GGA-PBEsol gives an α-In2Se3-type monolayer of Ga2Se3 in its polar form (the polar form is taken with its fourfold metal below and sixfold above, doped by two symmetric gates, carriers at 300 K, atoms held fixed, steps are vacuum above minus below, each extrapolated to the plane midway between the outermost atoms) (remark: not checked against measurements) an electrostatic potential difference across the stack at a hole concentration of 10×10¹³ cm⁻² of -965.3 mV, an electrostatic potential difference across the stack at a hole concentration of 3×10¹³ cm⁻² of -1115.7 mV, an electrostatic potential difference across the stack at a hole concentration of 1×10¹³ cm⁻² of -1156.7 mV, an electrostatic potential jump in the absence of free carriers of -1176.8 mV, a potential step at an electron density of 1×10¹³ cm⁻² of -1170.2 mV and a potential step at an electron density of 3×10¹³ cm⁻² of -1162.4 mV.
r²SCAN+rVV10 predicts that a CuInP2S6-type monolayer of CuInP2Se6 in its polar form (the polar form is taken with its dipole pointing up, doped by two symmetric gates, carriers at 300 K, atoms held fixed, steps are vacuum above minus below, each extrapolated to the plane midway between the outermost atoms) (remark: not checked against measurements) has an electrostatic potential difference across the stack at a hole concentration of 10×10¹³ cm⁻² of 412.6 mV, an electrostatic potential difference across the stack at a hole concentration of 3×10¹³ cm⁻² of 407.3 mV, an electrostatic potential difference across the stack at a hole concentration of 1×10¹³ cm⁻² of 390.0 mV, an electrostatic potential jump in the absence of free carriers of 374.1 mV, a potential step at an electron density of 1×10¹³ cm⁻² of 364.9 mV and a potential step at an electron density of 3×10¹³ cm⁻² of 348.7 mV.
r²SCAN+rVV10 gives a CuInP2S6-type monolayer of CuInP2S6 in its polar form (the polar form is taken with its dipole pointing up, doped by two symmetric gates, carriers at 300 K, atoms held fixed, steps are vacuum above minus below, each extrapolated to the plane midway between the outermost atoms) (remark: not checked against measurements) an electrostatic potential difference across the stack at a hole concentration of 10×10¹³ cm⁻² of 549.0 mV, an electrostatic potential difference across the stack at a hole concentration of 3×10¹³ cm⁻² of 528.2 mV, an electrostatic potential difference across the stack at a hole concentration of 1×10¹³ cm⁻² of 506.0 mV, an electrostatic potential jump in the absence of free carriers of 484.7 mV, a potential step at an electron density of 1×10¹³ cm⁻² of 475.0 mV and a potential step at an electron density of 3×10¹³ cm⁻² of 456.0 mV.